a rearranged form of fluorinated monoclinic ZrO2(-111), with F, after adsorbing 0.8 HF per nm², 1.33 nm² cell
functional: r2SCAN+rVV10
remark: a rebuilt layer, which a real surface needn't reach; from a provisional projection
average ICOHP of intact back bonds to F and O before modification, for surface Zr that bonds to 1 added F: -3.87 eV
mean ICOHP of the unbroken Zr–F and Zr–O backbonds after surface modification (surface Zr bound to 1 of the added F atoms): -3.47 eV

(Al,Si):HfO2, tetragonal P42/nmc, 6.25% Al plus 3.12% Si cation-site substitution with compensating vacancies on 1.56% of O sites, cell and ions relaxed to zero stress, single Hf29Al2SiO63 SQS cell
functional: HSE06 on r2SCAN+rVV10 geometries
remark: not checked against measurements; the tetragonal cell is distorted, and is tetragonal only on average
theoretical band gap (counting any defect levels): 6.01 eV

second transition state in the aqueous cleavage of the Ge-Ge bond of Ge(GeH3)(OH)2-GeH3 (a cluster model of germanium) by water (helped by F⁻), 3 further explicit waters, etchant at 1 mol/L, direct path with no adduct; at this point: H transfer
functional: ωB97M-V/SMD//B3LYP-D4
IAO charge on the central Ge atom: 1.33 e
IAO-derived partial atomic charge on the Ge being displaced: -0.36 e

isolated system of one neutral magnesium atom and one neutral cadmium atom, unrestricted formalism, lowest electronic state obtained
functional: scalar-relativistic r2SCAN
⟨S²⟩ at 3 Å: 0.00

gas-phase ion-pair production with cation rearrangement (e⁻ + SnCl3(NSi2H6) → SnCl3⁻ + NSi2H6⁺ + e⁻)
functional: PBE0-D3(BJ)//ωB97X-D3(BJ)
remark: not checked against measurements
thermochemical reaction threshold ΔE(0 K): 5.04 eV

*CH3CHC(O)CHCHCHC + *O → *CH3CHC(O)CCHCHC + *OH on Ir(111)
functional: RPBE//rev-vdW-DF2
remark: not checked against measurements
reaction energy with each species adsorbed separately: 0.32 eV

antipolar orthorhombic (Pbca) ZrO2 with Ca on 6.25% of the cation sites and compensating vacancies on 3.12% of the O sites, stress-free, one quasi-random Zr30Ca2O62 cell
functional: DFT (PBEsol)
remark: not checked against measurements; the polar phase is strongly distorted
energy above the polar orthorhombic phase (Pca2_1): -11.3 meV per formula unit

tetragonal (P42/nmc) HfO2 with La on 3.12% of the cation sites and Nb on 3.12% of the cation sites, stress-free, one quasi-random Hf30LaNbO64 cell
functional: DFT (LDA)
remark: not checked against measurements; the tetragonal cell is distorted, and is tetragonal only on average
average high-frequency dielectric constant ε_∞: 5.19

a-InGaZnO (In:Ga:Zn = 5:1:6), O atom (neighbours Zn at 1.97 Å (which has 3 O), In at 2.12 Å (5 O), Zn at 2.14 Å (5 O), Zn at 2.14 Å (4 O); 2.59 Å from the defect) at interstitial H (charge 0; as H on metal; nearest metals Zn at 1.7 Å, Zn at 1.7 Å, In at 3.0 Å, Ga at 3.3 Å and Zn at 3.7 Å)
functional: DFT (r2SCAN)
remark: a learned potential made the glass; the structure isn't a minimum in HSE06; this form is never the stable one in HSE06
Fermi contact coupling A_iso of ¹⁷O: -32.8 MHz
¹⁷O hyperfine coupling A_xx (smallest-magnitude principal value): -8.5 MHz
¹⁷O hyperfine tensor eigenvalue of second-largest magnitude: -9.1 MHz
¹⁷O hyperfine coupling A_zz (largest-magnitude principal value): -80.9 MHz

Pca2₁ HfO2 with 6.25% Gd on cation sites, compensated by vacancies on 1.56% of O sites, (111) epitaxial film, 0% biaxial strain, alloy modeled by one Hf30Gd2O63 SQS
functional: r2SCAN+rVV10
average Born effective charge of Gd: 4.02 e
average Born effective charge of Hf: 5.17 e
average Born effective charge of O: -2.59 e

Si(100) (2×1) reconstructed surface with every dimer atom capped by one H, reaction Si-H* + Hf(MeCp)2Me(OMe) → Si-Hf(MeCp)2(OMe)* + CH4 (Hf(MeCp)2Me(OMe) = methoxo(methyl)bis(methylcyclopentadienyl)hafnium), 1.18 nm² supercell
functional: optB88-vdW//r2SCAN+rVV10
remark: not checked against measurements
overall reaction energy, separated reactants to separated products: -1.21 eV

bare α-Al2O3(0001), etch step CH3F(g) → CH3 (on 1 O) + F (on 1 Al) (CH3F breaking its C-F bond), 1.37 nm² cell
functional: transition-state theory on HSE06-D3(BJ)//r2SCAN+rVV10
remark: not checked against measurements
log10 of the reaction rate per free site (s⁻¹) from the gas at 1 Torr and 250 °C: -1.6
log10 of the reaction rate per free site (s⁻¹) from the gas at 1 Torr and 600 °C: 0.1
log10 of the surface reaction rate constant in s⁻¹ at 25 °C, from the adsorbed state: -8.9
log10 of the surface reaction rate constant in s⁻¹ at 250 °C, from the adsorbed state: 0.4
log10 of the surface reaction rate constant in s⁻¹ at 600 °C, from the adsorbed state: 5.4

reaction Ru(hfac)2(CO)2* + H* → Ru(hfac)(CO)2* + Hhfac* on Ru(0001), Hhfac: hexafluoroacetylacetone (enol), hfac: hexafluoroacetylacetonate
functional: harmonic transition-state theory on optB88-vdW//rev-vdW-DF2
remark: the same calculation in rev-vdW-DF2 missed its lab check on barriers; only an estimate, as no saddle converged
log10 of the forward rate constant in s⁻¹ at 200 °C, per site at unit coverages: -4.6
log10 of the forward rate constant in s⁻¹ at 300 °C, per site at unit coverages: -1.0
log10 of the forward rate constant in s⁻¹ at 400 °C, per site at unit coverages: 1.5
log10 of the reverse rate constant in s⁻¹ at 300 °C, per site at unit coverages: -9.7

AlH on the (111) surface of nickel
functional: r2SCAN+rVV10//rev-vdW-DF2
remark: the same calculation in rev-vdW-DF2 missed its lab check
ΔE_form with Al(s) and H2(g) as reference states: -0.90 eV

surface reaction PFO_ads → PF_ads + O_ads on single-crystal Mo(110)
functional: optB88-vdW//rev-vdW-DF2
remark: the same calculation in rev-vdW-DF2 missed its lab check
activation energy (E_a) relative to the adsorbed reactant state: 0.41 eV

slab model of the tetragonal HfO2 (101) surface (P42/nmc, free-standing, 6 cation layers), indexed on a 3.6 × 3.6 × 5.2 Å cell, bare, doped with 1 Si for Hf per 45 Å² cell, dopants in the outermost cation layer
functional: one-shot HSE06 on r2SCAN+rVV10 orbitals and geometries
remark: the same calculation in r2SCAN+rVV10 missed its lab check; the doped film is only metastable
segregation energy relative to the film center (negative = favorable): -0.451 eV per Si